Computed values

## 0.5 ML O(3-fold hollow)/Mo(110)-(2×1), surface Mo atom (bonded to O and 10 Mo, and to 2 F of the adsorbate; 1.1 Å below the adsorbate-free surface's top heavy atom) beside intact adsorbed MoF6, areal coverage of 0.89 per square nanometer
RPBE ΔSCF on r2SCAN+rVV10 geometries results
remark: its lab check passed, but had no case like this; partly dissociated, with a bond stretched by over 18%; at best metastable, as a reacted form is lower; a bond of the surface opens
Mo 3d5/2 BE (vs. E_F, one-point calibration to experiment): 228.34 eV
Mo 3d5/2 core-level shift with respect to the substrate line: 0.44 eV